CaBi3 (Pm-3m): theory against experiment

Band gap: calculated: PW91 0.00 eV; PBE+D3 0.00 eV; r2SCAN+rVV10 0.00 eV; GGA-PBEsol 0.00 eV; WC 0.00 eV; r²SCAN 0.00 eV; DFT-LDA 0.00 eV; LDA (VWN) 0.00 eV; rSCAN 0.00 eV; r2SCAN+D3(BJ) 0.00 eV; GGA-PBE 0.00 eV | lab: 0 eV (a metal, no gap)